At the DFT-PBEsol level, CdCs$_{4}$C$_{16}$ [#164] shows a ΔE$_{f}$ of -0.04 eV/atom. According to DFT-PBE, LiScCu2 [Fm-3m] has a ΔE$_{f}$ of -0.11 eV/atom. At the DFT-r2SCAN level, AgMoO$_{6}$P [#5] shows a ΔE$_{f}$ of -1.86 eV/atom. At the r2SCAN+rVV10 level, K2BeO2 [P21/c] shows a ΔE$_{f}$ of -2.05 eV/atom.